Simulation summary

[DFT (PBE)] wurtzite aluminium antimonide, biaxially strained by +2.4% in the (0001) plane: lattice strain Δd/d0 of the (0001) planes = -0.994 %
[DFT (PBEsol)] SrTiO3 (P63/mmc), +2.4% biaxial strain in the (0001) plane: lattice strain Δd/d0 of the (0001) planes = -1.397 %
[DFT (PBEsol)] Cs2Tl2I3Cl3 (R3m), -0.5% biaxial strain in the (0001) plane: lattice strain Δd/d0 of the (0001) planes = 0.619 %
[r2SCAN meta-GGA] hexagonal niobium disilicide, biaxially strained by -2.4% in the (0001) plane: lattice strain Δd/d0 of the (0001) planes = 0.844 %